Calculated properties

formula	case	theory	q_Hirshfeld(Au) [e]	q_Hirshfeld(Cl) [e]	Hirshfeld partial charge on the coordinated ethylene [e]	Hirshfeld atomic spin population of gold	Hirshfeld atomic spin population of chlorine	Hirshfeld spin population on the ethylene ligand
gaseous AuCl(C2H4)⁺	doublet, cation of: chloro(ethylene)gold	ωB97X-D3(BJ)	0.49	0.21	0.30	0.22	0.78	0.01